First-principles data

Task: estimate the r2SCAN+rVV10 result for WSe2 (6 layers) in stacking configuration AbA→BcB→CaC→AbA→CaC→AbA (atomic planes listed from the bottom, A/B/C for anions and a/b/c for cations) (remark: not checked against measurements).
Answer: layer 5 contribution to the CBM (layers counted from the bottom) 7 % and layer 6 contribution to the CBM (layers counted from the bottom) 2 %